r2SCAN gives a neutral vacancy on the O sublattice (site 3 of 3) in monoclinic BaSrGeO₄ (P2₁/m) (28-atom cell, chemical potentials of the pure elements) a formation energy of 4.3 eV.
PET-OMat-S (machine-learned potential) predicts that a neutral vacancy on the Ir sublattice in hexagonal IrNi₅ intermetallic (P-62m) (36-site supercell, μ_Ir at the Ir-rich limit) has a formation energy of 1.8 eV.
r2SCAN predicts that a neutral vacancy on the Zn sublattice (next to 6 Ag, 2 Al and 4 Zn) in monoclinic Ag₃Zn₄Al₂ intermetallic (C2/m) (36-atom cell, chemical potentials of the pure elements) (remark: doubtful) has a formation energy of 0.2 eV.
r²SCAN+rVV10 gives a neutral S interstitial in triclinic Mo₃VS₃Te₅ (P1) (24-atom cell, chemical potentials of the pure elements) (remark: doubtful: the cells may differ in a second way, such as a distortion that only some of them made, so their differences needn't come from the stated change) a formation energy of 0.5 eV.
PBEsol gives a neutral vacancy on the Ni sublattice (next to 4 Ga, 6 Ni and 2 Pt) in tetragonal PtNi₅Ga₂ intermetallic (I4/mmm) (32-atom cell, chemical potentials of the pure elements) a formation energy of 1.4 eV.
r2SCAN predicts that a neutral Na vacancy (site 1 of 2) in Na2ScAgCl6 (R3) (30-atom cell, from the pure elements) has a formation energy of 4.7 eV.
HSE06 predicts that a neutral Cd interstitial in Cd3Zn2S5 (Imm2) (30-atom cell, from the pure elements) (remark: doubtful: it includes the strain energy of another functional's geometry) has a formation energy of 3.8 eV.
r2SCAN predicts that a neutral Lu vacancy in LuIr3B2 (P6/mmm) (36-atom cell, from the pure elements) has a formation energy of 4.0 eV.
mBEEF gives a neutral Ta-on-Mo antisite (next to 6 Se) in Ta2Mo2Se5Te3 (P3m1) (36-atom cell, from the pure elements) (remark: doubtful: it includes the strain energy of another functional's geometry) a formation energy of -0.7 eV.
LDA gives a neutral vacancy on the Sb sublattice (site 3 of 8) in triclinic ordered In₀.₈₇₅Al₀.₁₂₅Sb (P1) (32-atom cell, chemical potentials of the pure elements) (remark: doubtful: it includes the strain energy of another functional's geometry) a formation energy of 2.5 eV.
PBEsol gives neutral B in an interstitial position in tetragonal hafnium titanium germanide (HfTiGe) (I4/mmm) (30-atom cell, chemical potentials of the pure elements) a formation energy of -0.2 eV.
HSE06 predicts that a neutral vacancy on the Ag sublattice in tetragonal AgCuHgGeTe₄ (I-4) (32-atom cell, chemical potentials of the pure elements) (remark: doubtful: it includes the strain energy of another functional's geometry) has a formation energy of 0.9 eV.
HSE06 predicts that a neutral vacancy on the U sublattice in tetragonal UOTe (P4/nmm) (24-atom cell, chemical potentials of the pure elements) (remark: doubtful: it includes the strain energy of another functional's geometry) has a formation energy of 7.7 eV.
LDA gives a neutral vacancy on the Te sublattice (next to 3 In and 3 Y) in rhombohedral yttrium indium telluride (YIn₃Te₄) (R-3m) (32-atom cell, chemical potentials of the pure elements) (remark: doubtful: it includes the strain energy of another functional's geometry) a formation energy of 2.9 eV.
PBEsol predicts that neutral H in an interstitial position in tetragonal strontium lead tin telluride (SrPb₂SnTe₄) (P4/mmm) (32-atom cell, chemical potentials of the pure elements) has a formation energy of 1.1 eV.
MACE-MPA-0 (machine-learned potential) gives a neutral Ba vacancy in Ba2SrB2O6 (C2/m) (33-atom cell, from the pure elements) a formation energy of 6.3 eV.